Calculated properties

[r2SCAN] VPt₂Si₃ (Pmc2₁, No. 26), +3% (001) biaxial strain: DOS within ~0.4 eV of EF = 0.340 states/eV per atom, ⟨σ∥⟩ (tension positive) = 9.774 GPa
[PBE] CuCo₂Se₄ (Fd3̄m, No. 227), in the unit cell of CuCo₂S₄: DOS within ~0.4 eV of EF = 0.371 states/eV per atom
[rev-vdW-DF2] TaW₂MoS₈ (Pmm2, No. 25): DOS within ~0.4 eV of EF = 0.276 states/eV per atom
[PBE] HfTa3Cr2C6 (C2), no spin: DOS within ~0.4 eV of EF = 0.646 states/eV per atom
[PBEsol+D3(BJ)] In₂CO (Fd3̄m, No. 227) (remark: doubtful): DOS within ~0.4 eV of EF = 0.234 states/eV per atom
[LAK] HfTi₅N₆ (C2/m, No. 12), +1.6% (010) biaxial strain: DOS within ~0.4 eV of EF = 0.440 states/eV per atom, E(ε) − E(0) = 9.296 meV atom⁻¹, ⟨σ∥⟩ (tension positive) = 8.655 GPa
[PBE] Si6CSn5 (Cm), -1.2% uniaxial strain along [100]: DOS within ~0.4 eV of EF = 0.384 states/eV per atom, E(ε) − E(0) = 0.530 meV atom⁻¹, uniaxial stress (+ tensile, − compressive) = -0.512 GPa
[PBE] ZrTa₂N₃ (C2/m, No. 12): DOS within ~0.4 eV of EF = 0.389 states/eV per atom